Simulation summary

the reaction Ti(CH3CH(CH3)O)4* → Ti(CH3CH(CH3)O)3(CH3C(CH3)O)* + H* on Si/Ti-terminated C54-TiSi2(131) (axes a < b < c) was studied in harmonic transition-state theory on r2SCAN+rVV10//rev-vdW-DF2 (remark: the same calculation in rev-vdW-DF2 missed its lab check on barriers), where its log₁₀ of the forward rate constant k_f (s⁻¹) at 200 °C equals 0.6, its log₁₀ of the forward rate constant k_f (s⁻¹) at 300 °C equals 2.8, its log₁₀ of the forward rate constant k_f (s⁻¹) at 400 °C equals 4.2, its log10 of the reverse rate constant in s⁻¹ at 300 °C, per site at unit coverages equals 5.2 and its log10 of the probability of reaction per surface impingement from the gas at 300 °C equals 0.0.